CoRuV6 (Pm-3) by PET-OMat-S (machine-learned potential) => polycrystalline shear modulus in the Voigt-Reuss-Hill approximation 90.57 GPa, E_Hill 237.8 GPa, elastic stiffness constant C11 379.6 GPa, elastic stiffness constant C12 127.2 GPa, elastic stiffness constant C44 72.36 GPa, Voigt-Reuss-Hill Poisson ratio ν_VRH 0.312
Sn4GeSi3 (Cm) by PET-OMat-S (machine-learned potential) => polycrystalline shear modulus in the Voigt-Reuss-Hill approximation 33.56 GPa, E_Hill 81.95 GPa, max. Γ phonon freq. (computed cell) 331.5 cm-1, energy of mixing ΔE_mix (reference states: Ge5Si3 and Sn5Si3, both in space group Cm) 7.721 meV per atom, Voigt-Reuss-Hill Poisson ratio ν_VRH 0.221, estimated Vickers hardness (empirical correlation) 5.068 GPa
RbBC (P63/mmc) by LDA => minimum optical phonon frequency ω_min at the Γ point (imaginary modes negative) 65.02 cm-1
CoNb2 (I4/mcm), under biaxial strain of +3% in the (110) plane by r²SCAN (remark: without LO-TO splitting) => top zone-centre optical mode 280 cm-1
Ag2Ti2C (R-3m) by r²SCAN => E_f -0.46 eV per atom
Al3CuNiPdY3 (P-6) by MS0 => cell volume per atom 19.0 Å3/atom
B1 CrC by r²SCAN => calculated band gap Eg 0.00 eV
Mn3Ba2As2O2 (I-4m2) by SOGGA => calculated band gap Eg 0.00 eV
PtPdTe4 (P-3m1) by rSCAN => calculated band gap Eg 0.00 eV
Al5AsSb4 (R3m) by LDA => conduction-band effective mass 0.13 m_0
CuF3 (P6322), under biaxial strain of -2% in the (10-10) plane by r²SCAN => cell length c 4.364 Å, calculated density 4.814 g/cm^3, nearest-neighbor distance averaged over all atoms 1.865 Å, minimum distance from F to its nearest neighbors 1.860 Å, longest F bond length in the first coordination shell 1.883 Å, out-of-plane strain ε⊥ for the (10-10) orientation 1.996 %
NbCaP (P4/nmm) by r²SCAN => E_f -0.92 eV per atom
In6Cd2ZnY3 (C2/m) by MACE-MPA-0 (machine-learned potential) => bulk modulus K 56 GPa
CoLaBN (P4/nmm) by GGA-PBEsol => elastic stiffness constant C33 294.2 GPa, elastic stiffness constant C44 70.39 GPa, Voigt-Reuss-Hill Poisson ratio ν_VRH 0.306, longitudinal acoustic velocity (polycrystalline average) 6.188 km s⁻¹, isotropic aggregate VS 3.270 km s⁻¹, Debye temperature from elastic wave velocities 469.6 K
Ba2CaRuO6 (I4/m) by GGA-PBEsol (remark: not the ground state) => bulk modulus K 122 GPa
PbNi2O4 (Fd-3m) by GGA-PBEsol => total magnetic moment per atom 0.29 μB/atom
PbBaTe2 (R-3m) by GGA-PBEsol => bulk modulus K 38 GPa
TaCaO3 (Imma) by LDA => cell volume per atom 11.9 Å3/atom
Al2In3P3As2 (R3m) by GGA-PBEsol (remark: doubtful) => orientationally averaged electronic relative permittivity εr,∞ 10.86, orientation-averaged phonon thermal conductivity at 300 K 16.96 W/m·K, in-plane (⊥ c) lattice thermal conductivity at 300 K 20.62 W/m·K, lattice thermal conductivity in the c direction at 300 K 9.655 W/m·K, isotopically pure lattice thermal conductivity κ_pure at 300 K, averaged over x, y and z 17.00 W/m·K, polarization-averaged long-wavelength refractive index 3.295
PbGe2Si3N8 (R-3m) by LDA => elastic stiffness constant C13 80.67 GPa, elastic stiffness constant C33 520.2 GPa, elastic stiffness constant C44 171.3 GPa, Voigt-Reuss-Hill Poisson ratio ν_VRH 0.190, longitudinal acoustic velocity (polycrystalline average) 8.448 km s⁻¹, isotropic aggregate VS 5.227 km s⁻¹
AlAgCs2Cl6 (Fm-3m), using the Cs2KAlCl6 cell parameters by M08-SO => calculated smallest direct gap 6.509 eV
Ta3C2 (R-3m) by GGA-PBEsol => e-ph resistivity at 300 K (I ∥ ab) 17.59 μΩ·cm, c-axis electron-phonon resistivity at 300 K 8.920 μΩ·cm, electron-phonon interaction constant lambda 0.343, mean free path le of conduction electrons at 300 K 10.11 nm
3C-SiC (F-43m), under biaxial strain of +4.5% in the (111) plane by GAM => energy relative to the unstrained structure 67.97 meV per atom, average in-plane stress (σxx + σyy)/2 (tensile > 0) 21.81 GPa
CaSrO4 (C2) by WC => cell volume per atom 13.7 Å3/atom
GaInNa2S4 (I-4) by AK13 => conduction-band effective mass 1.14 m_0
Zn3HgMg2Te6 (P3m1), using the Cd2HgZn3Te6 cell parameters by r²SCAN (remark: without LO-TO splitting) => top zone-centre optical mode 280 cm-1
ZnLiPSe4 (I-4) by MACE-MPA-0 (machine-learned potential) => E_f -0.51 eV per atom
Ti3FeIrGa3 (P-6) by vdW-DF2 => calculated band gap Eg 0.00 eV
BiPtLaO6 (P312) by LDA => bulk modulus K 141 GPa
V3MoS5Se3 (P3m1) by rVV10 => minimum optical phonon frequency ω_min at the Γ point (imaginary modes negative) 16.90 cm-1
Ta2Ca2O7 (C2/m) by GGA-PBEsol => low-frequency dielectric constant 9.6 [experimental value: Ta2Ca2O7 (monoclinic weberite polytype): static permittivity = 22.6 (ceramic, microwave frequency, corrected for porosity)]
ZnMgO2 (P4/mmm) by HSE => max. Γ phonon freq. (computed cell) 578.4 cm-1